Calculations on ZrNbRu2Co2 intermetallic (space group Imm2) with PET-OMat-S (machine-learned potential) (remark: without LO-TO splitting) yield a highest-frequency Γ mode without LO–TO splitting of 305 cm⁻¹.
With r2SCAN+D3(BJ), we obtain for C9H9ClO3 (space group P21) (at p = 1 GPa) (remark: without LO-TO splitting) a highest-frequency Γ mode without LO–TO splitting of 3233 cm⁻¹.
Calculations on PdAu3Sn6 intermetallic (space group P3m1) with SevenNet-0 (machine-learned potential) (remark: without LO-TO splitting) yield a highest-frequency Γ mode without LO–TO splitting of 125 cm⁻¹.
Calculations on Nb3CuFe2 intermetallic (space group P4/mmm) with SevenNet-l3i5 (machine-learned potential) (remark: doubtful: it relaxed to a cell whose proportions differ from the given one's by over 8%; without LO-TO splitting) yield a highest-frequency Γ mode without LO–TO splitting of 177 cm⁻¹.
With PET-OMAD-S (machine-learned potential), we obtain for Y4Sb3S (space group Pmm2) (remark: without LO-TO splitting) a highest-frequency Γ mode without LO–TO splitting of 209 cm⁻¹.
With rVV10, we obtain for C22H12N2O2S (space group P-1) (at p = 1 GPa) (remark: without LO-TO splitting) a highest-frequency Γ mode without LO–TO splitting of 3186 cm⁻¹.
With HSE, we obtain for Zn2InBi2 intermetallic (space group I4/mmm) (remark: without LO-TO splitting) a highest-frequency Γ mode without LO–TO splitting of 150 cm⁻¹.
With GGA-PBEsol, we obtain for Sc4PtNi2Ga intermetallic (space group R-3m) (remark: without LO-TO splitting) a highest-frequency Γ mode without LO–TO splitting of 257 cm⁻¹.
With PET-OMat-S (machine-learned potential), we obtain for Cr3Al2C2 (chromium aluminum carbide) (space group Cmmm) (remark: not the ground state; without LO-TO splitting) a highest-frequency Γ mode without LO–TO splitting of 519 cm⁻¹.
With PET-OMat-S+D3(BJ) (machine-learned potential), we obtain for Na2Sb2TeSe3 (space group P1) (remark: without LO-TO splitting) a highest-frequency Γ mode without LO–TO splitting of 211 cm⁻¹.
Calculations on Mg5RhCu intermetallic (space group P4/mmm) with PET-OMAD-S (machine-learned potential) (remark: without LO-TO splitting) yield a highest-frequency Γ mode without LO–TO splitting of 316 cm⁻¹.
With HSE12+SOC, we obtain for CsBe2I5 (cesium beryllium iodide) (space group C2) (remark: without LO-TO splitting) a highest-frequency Γ mode without LO–TO splitting of 498 cm⁻¹.
Calculations on C2H4N2S2 (space group P21/c) (at p = 2 GPa) with HSE06+D3(BJ) (remark: without LO-TO splitting) yield a highest-frequency Γ mode without LO–TO splitting of 3244 cm⁻¹.
With PET-OMat-S (machine-learned potential), we obtain for Hg2Be2SeTe3 (space group P3m1) (remark: without LO-TO splitting) a highest-frequency Γ mode without LO–TO splitting of 467 cm⁻¹.
With GGA-PBEsol, we obtain for BeZn4S3Se2 (space group R3m) (remark: without LO-TO splitting) a highest-frequency Γ mode without LO–TO splitting of 591 cm⁻¹.
Calculations on Y3Sb2Te (space group P-3m1) with MACE-MPA-0 (machine-learned potential) (remark: without LO-TO splitting) yield a highest-frequency Γ mode without LO–TO splitting of 159 cm⁻¹.
Calculations on Cu4P3S4 (space group P-1) with PET-OMAD-S (machine-learned potential) (remark: without LO-TO splitting) yield a highest-frequency Γ mode without LO–TO splitting of 519 cm⁻¹.
With PET-MAD-S 1.6+D3(BJ) (machine-learned potential), we obtain for Ba2SrPbS4 (barium strontium lead sulfide) (space group P2/m) (remark: without LO-TO splitting) a highest-frequency Γ mode without LO–TO splitting of 244 cm⁻¹.
With WC, we obtain for Sr2In intermetallic (space group P-62m) (remark: without LO-TO splitting) a highest-frequency Γ mode without LO–TO splitting of 123 cm⁻¹.
With GGA-PBEsol, we obtain for CaZrO3 (calcium zirconate) (space group P4/mbm) (remark: without LO-TO splitting) a highest-frequency Γ mode without LO–TO splitting of 755 cm⁻¹.
With GGA-PBEsol, we obtain for BeHg3SeTe3 (space group Amm2) (remark: without LO-TO splitting) a highest-frequency Γ mode without LO–TO splitting of 438 cm⁻¹.
Calculations on Y3Cu2Au (space group P4/mmm) with PET-OMat-S (machine-learned potential) (remark: without LO-TO splitting) yield a highest-frequency Γ mode without LO–TO splitting of 152 cm⁻¹.
With rVV10, we obtain for SnMoS4 (space group Cm) (remark: without LO-TO splitting) a highest-frequency Γ mode without LO–TO splitting of 399 cm⁻¹.
With PET-OMAD-S (machine-learned potential), we obtain for LaAg6Si2 (lanthanum silver silicide) (space group P4/mmm) (remark: without LO-TO splitting) a highest-frequency Γ mode without LO–TO splitting of 400 cm⁻¹.